Simulation summary

We ran DFT-r2SCAN on a K atom occupying a La lattice site (K_La) (14-fold site) in La4YCu5 in P4/mmm (dopant: K, 25%) and found that its lattice constant a is 3.645 Å, its lattice parameter c is 18.66 Å, its average of the 14 shortest interatomic distances from the doping site is 3.679 Å and its ΔV_atom/V_atom is 5.586 %.
When Co6AgCu in C2/m is calculated with DFT-PBEsol, the lattice constant a is 7.995 Å, the b is 3.540 Å and the lattice parameter c is 7.155 Å.